Computed values

With r2SCAN-D4//ωB97X-D3(BJ), we obtain for the reactant complex of the gas-phase insertion WO2Cl2 + SiF2 → WO2(SiClF2)Cl (singlet) (remark: not checked against measurements) a ΔH(298 K) relative to separated reactants of -52.4 kJ mol⁻¹.